Crystal & Symmetry & Case & Theory & Remark & Result & experiment \\
\hline
Mg₆Si₂N & Fm3̄m, no. 225 & (111) surface, 4.9 Å film & r2SCAN+rVV10 & doubtful: it includes the strain energy of another functional's geometry & surface energy 0.9 J/m2 & - \\
TiIrCo₂ & P4/mmm, no. 123 & Zr-on-Ti substitution, 1 in 8 & PBEsol & - & substitution energy 0.5 eV & - \\
Cu5Al & P-62m & (10-10) surface, 3.8 Å film & PBEsol & - & surface energy 1.9 J/m2 & - \\
GeBi₂Se₄ & R3̄m, no. 166 & nanosheet, 1 layer & r2SCAN & - & ionization potential 5.8 eV & - \\
Ag₂CuSbTe₄ & I4̄2m, no. 121 & - & SevenNet-l3i5 (machine-learned potential) & - & shear modulus (Hill average) 9.28 GPa; Young's modulus (Hill average) 25.61 GPa; elastic constant C11 42.20 GPa; elastic constant C12 31.53 GPa; elastic constant C13 32.12 GPa; elastic constant C33 45.45 GPa & - \\
Fe3Co4 & R-3m & Ni substituting for Co (site 2 of 2), 1 in 16 & r2SCAN & - & density of states within about 0.4 eV of the Fermi level 0.501 states/eV per atom; spin polarisation near the Fermi level -51.73 %; net spin moment of the cell 63.2 μB; largest spin moment on one atom 3.062 μB & - \\
Y₃Sc₂GaN₆ & Cm, no. 8 & - & DD-r2SCANH & - & theoretical widest gap near the Fermi level 1.841 eV; theoretical gap between filled and empty levels 1.841 eV & - \\
GeSi₁₃C₂ & Cm, no. 8 & - & HSE06 & - & density of states within about 0.4 eV of the Fermi level 0.044 states/eV per atom & - \\
Sr₂AlInBi₄ & Pmma, no. 51 & - & HSE06 & - & density of states within about 0.4 eV of the Fermi level 0.389 states/eV per atom & - \\
KNaNb2O6 & P4/mmm & - & HSE06 & - & lattice constant a 5.594 Å; lattice constant c 3.954 Å; density 4.615 g/cm³; mean distance to the nearest neighbour 2.140 Å; mean distance from Nb to its 6 nearest neighbours 1.978 Å & K0.5Na0.5NbO3 (alloy, Amm2): density = 4.46 g/cm³ (hot-pressed, dense ceramic) \\
Y₄InSe₃ & I4/mmm, no. 139 & - & HSE06 & - & density of states within about 0.2 eV of the Fermi level 0.236 states/eV per atom & - \\
YRh₅SnP₂ & P4/mmm, no. 123 & Ga-on-Sn substitution, 1 in 4 & r2SCAN & - & density of states within about 0.4 eV of the Fermi level 0.431 states/eV per atom & - \\
half-Heusler VRuSb & - & (110) surface, 12.7 Å film & PBEsol & - & ionization potential 4.2 eV & - \\
Hf₂RhNiCu₂Al₂ & P4̄m2, no. 115 & neutral Hf antisite on the Rh site, 32-atom cell, from the pure elements & LDA & doubtful: it includes the strain energy of another functional's geometry & formation energy 3.3 eV & - \\
zircon-type LuVO₄ & I4₁/amd, no. 141 & Pd-on-vanadium substitution, 1 in 6 & PBEsol+DMFT & - & largest lasting moment of a d shell in the paramagnet 0.461 μB; largest instantaneous moment of a d shell 1.273 μB & - \\
Hf₃NbV₈ & Cm, no. 8 & - & HSE06 & - & density of states within about 0.4 eV of the Fermi level 1.401 states/eV per atom & - \\
Sc₆WSb₂ & P31m, no. 157 & neutral Sb antisite on the Sc site (12-fold site), 27-atom cell, from the pure elements & PBEsol & - & formation energy 0.5 eV & - \\
InGa₃Al₂N₆ & Pmm2, no. 25 & O-on-N substitution (site 4 of 4), 4.17% O & r2SCAN & - & lattice constant a 3.205 Å; lattice constant b 9.700 Å; lattice constant c 4.534 Å; mean distance from the doped site to its 4 nearest neighbours 2.016 Å; change in volume per atom 0.767 % & - \\
VCu₂ & I4/mmm, no. 139 & (101) surface, 9.8 Å film & AM05 & - & density of states within about 0.2 eV of the Fermi level 0.936 states/eV per atom & - \\
Sc₄InBiO & P2₁/m, no. 11 & Sb-on-Sc substitution (site 1 of 3), 1 in 16 & r2SCAN & - & substitution energy 1.4 eV & - \\
ZrCu₂Ga & P6₃/mmc, no. 194 & (101̄0) surface, 7.2 Å film & r2SCAN & - & mean distance to the nearest neighbour 2.510 Å; distance between the film's outermost nuclei 5.788 Å; shortest distance between two atoms 2.406 Å & - \\
Ir₂Si & Fm3̄m, no. 225 & (110) surface, 11.9 Å film & HSEsol & doubtful & density of states within about 0.2 eV of the Fermi level 0.455 states/eV per atom & - \\
CsRbAgAuSSe & P1 & - & PET-MAD-S 1.6 (machine-learned potential) & - & volume 37 Å³/atom & - \\
FeRhNi₂ & I4/mmm, no. 139 & (100) surface, 8.9 Å film & HSE12s & - & theoretical band gap 0.0 eV & - \\